First-principles data

MgZn2-type Al2Hf; r2SCAN (remark: +1.70 eV on another face); adsorption energy of H less that of N by r2SCAN 1.36 eV